Computed values

Compound & Case & Functional & Remark & ΔE‡ of the lowest-barrier hop from H on metal to hydroxyl, defect charge -1 [eV] \\
\hline
H at an interstitial site in amorphous InGaZnO$_{4}$ formed by cooling at 3 K/ps & site-averaged & DD-PBE0 & a learned potential made the glass; not checked against measurements; only 11 of 32 sites gave a value; in r2SCAN it would probably ionise first at some sites; a larger cell would probably lower r2SCAN's barrier at most sites & 1.20 \\